DFT results

## formation of CH* and adsorbed atomic carbon from CHC* on molybdenum (110) precovered with O at an areal density of 6.2 at./nm², supercell area of 1.12 nm²
optB88-vdW//rev-vdW-DF2 results
remark: the same calculation in rev-vdW-DF2 missed its lab check on clean surfaces' barriers; the layer rearranges into a higher form than its reference, and a lower one may exist
activation energy of the reverse reaction from the separately adsorbed products: 1.63 eV

## loss of one Cl atom from adsorbed ZnCl2 to the Rh(111) surface, leaving ZnCl* and Cl*, at a zinc precoverage of 11.9 atoms per nm², supercell area of 1.01 nm²
r²SCAN+rVV10//rev-vdW-DF2 results
remark: the same calculation in rev-vdW-DF2 missed its lab check on clean surfaces' barriers; the surface itself rearranges; the layer rearranges into a higher form than its reference, and a lower one may exist; the slab's lower magnetic state isn't used; the top lies below the separated reactants or products
activation energy of the reverse reaction from the separately adsorbed products: -0.09 eV

## elementary step RuCl2(CO)2* → RuCl2(CO)* + CO* on Ru(0001) at an N precoverage of 5.9 nm⁻², supercell area of 1.02 nm²
rev-vdW-DF2 results
remark: this method missed its lab check on clean surfaces' barriers; the layer rearranges into a higher form than its reference, and a lower one may exist; the barrier may be too high, as the path starts above the reactants' lowest state; the saddle has no imaginary mode on a rigid slab
activation energy of the reverse reaction from the separately adsorbed products: 1.27 eV